Simulation summary

crystal & space group & case & method & remark & result \\
\hline
ZrMo2ReS8 & P3m1 & - & PBE+D3(BJ) & doubtful & density of states within about 0.4 eV of the Fermi level 0.282 states/eV per atom; spin polarisation near the Fermi level 16.26 % \\
NbWS₂Se₂ & Pm, monoclinic & uniaxial [010] strain of +1.5%, laterally clamped & GFN1-xTB (tight binding) & - & density of states within about 0.4 eV of the Fermi level 0.517 states/eV per atom \\